| Compound | Space group | Theory | Remark | Mixing energy relative to CsK2CdF5 and CsRb2CdF5 in the Immm structure [meV atom⁻¹] |
|---|---|---|---|---|
| orthorhombic CdKRbCsF5 | Imm2, #44 | hybrid DFT (HSE06) | doubtful: it includes the strain energy of another functional's geometry | 2.558 |